Simulation summary

According to DFT-r2SCAN, MgIr$_{6}$Al$_{5}$ in Immm has a degree of elongation of the equilibrium particle shape of 1.01, an equilibrium crystal shape (ECS) flatness of 1.03, a mean specific surface energy of the Wulff polyhedron of 2.37 J m⁻², an energy of formation of a 5 nm nanocrystal of -0.734 eV/atom and a Wulff crystal sphericity of 0.92.
According to DFT-r2SCAN, Ho2Ti2O7 in Fd-3m has a r2SCAN high-frequency relative permittivity of 5.41.
At the DD-r2SCANH with spin-orbit coupling level, Mg$_{2}$ZnS$_{3}$ in Cc shows an offset of the lowest direct gap above the band gap computed with DD-r²SCANH of 0.00 eV.
According to DFT-r2SCAN, AgSbTeO$_{2}$F$_{6}$ in P2$_{1}$/c has a depth of the in-gap state of the self-trapped hole of 1.98 eV, a hole self-trapping energy of 1.01 eV and an energy barrier for small-polaron hopping of holes of 0.162 eV.